First-principles data

Q: What does r2SCAN meta-GGA give for tetragonal Ga4Co7Mo2Nb2 (space group P-42_1m)?
A: The magnetic moment is 0.47 Bohr magnetons per atom.